| Formula | System | Functional | Remark | Result |
|---|---|---|---|---|
| an O vacancy with added F near the interface of amorphous HfO2 on amorphous In3GaZn2O8 | 1.2 Å into the amorphous In3GaZn2O8 from interface 1 | r2SCAN | one site in one model; the defect moves or rebonds away from this site; a lower structure may be missing; not checked against measurements | passivation reaction energy referenced to F2 molecules, with the Fermi level at mid-gap of amorphous In3GaZn2O8 (negative = exothermic) -3.37 eV; energy change on passivation from HF, evolving 1/2 H2, with the Fermi level at midgap of amorphous In3GaZn2O8 (exothermic < 0) -0.55 eV |
| near-interface C_O with added F in a-SiO2/a-InGaZnO4 (model 2) | 2.0 Å from interface 1 on the amorphous InGaZnO4 side | HISS | one site in one model; includes a wider rearrangement of the stack; an unsure charge correction; not checked against measurements | passivation reaction energy referenced to F2 molecules, with the Fermi level at mid-gap of amorphous InGaZnO4 (negative = exothermic) -1.69 eV; energy change on passivation from HF, evolving 1/2 H2, with the Fermi level at midgap of amorphous InGaZnO4 (exothermic < 0) 1.35 eV |
| a regular C-C bond with added F near the interface of SiO2 on the polar faces of 4H-SiC (model 4) | 1.1 Å into the 4H-SiC from interface 1, the Si face, (0001), of 4H-SiC against SiO2 | r2SCAN | one site in one model; the passivant doesn't stay bonded at the defect; not checked against measurements | passivation reaction energy E_r w.r.t. F2 molecules, with the Fermi energy at the centre of the 4H-SiC band gap (negative values exothermic) -2.19 eV; passivation reaction energy (negative if exothermic) from HF, releasing 1/2 H2 (Fermi level at mid-gap of 4H-SiC) 0.63 eV |
| an O vacancy with added F near the interface of amorphous HfO2 on amorphous InGa3Zn2O8 | 2.5 Å into the amorphous InGa3Zn2O8 from interface 1 | r2SCAN | one site in one model; includes a wider rearrangement of the stack; a lower structure may be missing; not checked against measurements | passivation reaction energy referenced to F2 molecules, with the Fermi level at mid-gap of amorphous InGa3Zn2O8 (negative = exothermic) -3.33 eV; energy change on passivation from HF, evolving 1/2 H2, with the Fermi level at midgap of amorphous InGa3Zn2O8 (exothermic < 0) -0.52 eV |
| SiO2/Si(001) interface | Si dangling bond (backed by three Si, a model of the Pb1 centre) with added F near the interface, 0.7 angstroms inside the silicon from interface 2 | HSE06 | one site in one model; the site was built around H, so may be tight; a lower structure may be missing; not checked against measurements | E(products) − E(reactants) for passivation by atom exchange with molecular F2, with ε_F at silicon midgap -4.85 eV; energy of the passivation reaction consuming HF and liberating 1/2 H2, for a Fermi level in the middle of the Si gap (negative values exothermic) -1.94 eV |
| missing O atom with 2 F atoms added, near the boundary of amorphous HfO2 on amorphous InGaZn4O7 | 0.2 Å from interface 1 on the amorphous HfO2 side | HSE06 | one site in one model; the defect moves or rebonds away from this site; a lower structure may be missing; not checked against measurements | passivation reaction energy referenced to F2 molecules, with the Fermi level at mid-gap of amorphous InGaZn4O7 (negative = exothermic) -3.14 eV; energy of the passivation reaction with 2 HF that releases H2 (negative = exothermic), E_F at midgap of amorphous InGaZn4O7 2.67 eV |
| oxygen-vacancy–fluorine complex near the interface of an amorphous Al2O3 film on amorphous InGaZnO4 | 1.6 Å from interface 2 on the amorphous InGaZnO4 side | r2SCAN | one site in one model; includes a wider rearrangement of the stack; a lower structure may be missing; not checked against measurements | passivation reaction energy referenced to F2 molecules, with the Fermi level at mid-gap of amorphous InGaZnO4 (negative = exothermic) -3.37 eV; energy change on passivation from HF, evolving 1/2 H2, with the Fermi level at midgap of amorphous InGaZnO4 (exothermic < 0) -0.55 eV |